First-principles data

| Compound | Symmetry | System | Theory | Remark | Result |
|---|---|---|---|---|---|
| GaAs | F-43m, No. 216 | substitutional Al on the Ga site at the Ga-core 90° Shockley partial, Burgers vector 1/6⟨112⟩, line along ⟨110⟩, glide plane (111), core structure: glide set, with the double-period reconstruction, one defect per 16.0 Å of line | r2SCAN meta-GGA | this method missed its lab check in Si | E$_b$ to the dislocation (q = 0, E$_b$ > 0 attractive) 0.03 eV |
| Si | Fd-3m, No. 227 | Si-site As at a perfect (undissociated) screw dislocation, Burgers vector 1/2⟨110⟩, line along ⟨110⟩, core structure: glide set, reconstructed with a double period, one defect per 15.4 Å of line | r2SCAN meta-GGA | this method missed its lab check | dislocation binding energy for a Fermi level 0.21 eV above the valence band maximum, positive if attractive 0.09 eV; dislocation binding energy for a Fermi level 0.57 eV above the valence band maximum, positive if attractive 0.25 eV |
| AlAs | F-43m, No. 216 | substitutional O on the As site at the As-core 30° Shockley partial, Burgers vector 1/6⟨112⟩, line along ⟨110⟩, glide plane (111), core structure: glide set, with its core atoms paired along the line, one defect per 16.1 Å of line | HSE06 on r²SCAN geometries | the same calculation in r2SCAN missed its lab check in Si; includes the potential of a charged line, which depends on the cell | dislocation binding energy for a Fermi level 0.68 eV above the valence band maximum, positive if attractive 1.30 eV; dislocation binding energy for a Fermi level 1.34 eV above the valence band maximum, positive if attractive 2.62 eV |
| ZnSe | F-43m, No. 216 | V_Se at the Zn core of the 30° Shockley partial dislocation, Burgers vector 1/6⟨112⟩, line along ⟨110⟩, glide plane (111), core structure: glide set, unreconstructed, one defect per 16.0 Å of line | r2SCAN meta-GGA | this method missed its lab check in Si | binding energy to the dislocation (positive = attractive) for a mid-gap Fermi level, charge state 0 at the core and +2 in the bulk 0.64 eV; E$_b$ to the dislocation (q = +2, E$_b$ > 0 attractive) -0.43 eV; E$_b$ to the dislocation (q = 0, E$_b$ > 0 attractive) 0.85 eV |
| GaP | F-43m, No. 216 | Mg_Ga substitutional defect at a 30° Shockley partial with P core, Burgers vector 1/6⟨112⟩, line along ⟨110⟩, glide plane (111), core structure: glide set, with its core atoms paired along the line, one defect per 15.4 Å of line | dielectric-dependent r²SCAN hybrid on r²SCAN geometries | the same calculation in r2SCAN missed its lab check in Si; includes the potential of a charged line, which depends on the cell | E$_b$ to the dislocation (q = -1, E$_b$ > 0 attractive) 0.70 eV |
| Ge | Fd-3m, No. 227 | substitutional Au on the Ge site at the 90° Shockley partial dislocation, Burgers vector 1/6⟨112⟩, line along ⟨110⟩, glide plane (111), core structure: glide set, with the double-period reconstruction, one defect per 16.1 Å of line | r2SCAN meta-GGA | this method missed its lab check in Si | E$_b$ to the dislocation (q = -1, E$_b$ > 0 attractive) 1.29 eV |
| GaN | P6$_3$mc, No. 186 | Ga-site B at a c-type TSD, [0001] Burgers vector, [0001] line, energetically preferred core among those found, defect–defect distance along the line 10.4 Å | dielectric-dependent r²SCAN hybrid on r²SCAN geometries | the same calculation in r2SCAN missed its lab check in Si; the core shifts or is rebuilt, so it depends on the defects' spacing | binding energy to the dislocation (positive = attractive) for a mid-gap Fermi level, charge state +2 at the core and 0 in the bulk 2.66 eV |
| AlN | P63mc | Si on Al's site at the perfect basal screw dislocation, Burgers vector 1/3⟨11-20⟩, line along ⟨11-20⟩, core structure: shuffle set, in the middle of a six-membered ring, one defect per 12.4 Å of line | r2SCAN meta-GGA | this method missed its lab check in Si | dislocation binding energy for a Fermi level 0.28 eV above the valence band maximum, positive if attractive 0.13 eV; dislocation binding energy for a Fermi level 4.6 eV above the valence band maximum, positive if attractive 2.44 eV |